At the DFT-PBE level, NaCu4SO3 [P3m1] (remark: doubtful: the cell and its end members may not have kept one structure) shows a mixing energy relative to NaCu4S4 and NaCu4O4 in the P-3m1 structure of 60.94 meV atom⁻¹.